When the transition state of the gas-phase ligand exchange HfI4 + BCl3 → HfClI3 + BCl2I (singlet path, step 1 of 2) is calculated with ωB97X-D3(BJ), the B-I internuclear distance for the bond formed in going from reactants to products is 2.71 Å and the Mayer bond order (MBO) of the B–I bond created during the reaction is 0.37.